{"compound": "Si(110) covered by 1 ML H (one per top Si atom)", "system": "etch step (*Si)(*SiH)2SiBr + Br(g) → (*SiH)2SiBr2 + *Si• (Br• breaking the Si-Si back bond), 1.25 nm² surface cell", "method": "HSE06-D3(BJ)//r²SCAN+rVV10", "remark": "not checked against measurements; without the halogen atom's spin-orbit coupling", "initial-state adsorption energy E_ads (negative values indicate binding) [eV]": -0.48, "reaction energy referenced to the separated reactants [eV]": -1.07}
{"compound": "OH-terminated α-cristobalite SiO2(101), 4.9 single SiOH/nm²", "system": "reaction O-GaCl2* + Sb(SiMe3)3 → O-GaCl(Sb(SiMe3)2)* + SiMe3Cl (ligand swap with a co-reactant; following O-H* + GaCl3 → O-GaCl2* + HCl; the grafted Ga is bonded to one O and one OH of the surface), 1.63 nm² surface cell", "method": "ωB97M-V//r²SCAN+rVV10", "remark": "not checked against measurements", "binding energy before reaction (negative if bound) [eV]": -1.50, "ΔE_rxn from the separated reactants to the separated products [eV]": -0.61, "E(separated products, best site found) − E(separated reactants) [eV]": -1.06, "E_rxn with the gaseous product still adsorbed, relative to the separated reactants [eV]": -1.37, "energy required to desorb the gaseous product [eV]": 0.76}